Mg4SnTe4Se in Cm by vdW-DF2 (remark: doubtful: it includes the strain energy of another functional's geometry) → energy of mixing from Mg4SnTe5 and Mg4SnSe5 in the Imm2 structure 4.786 meV/atom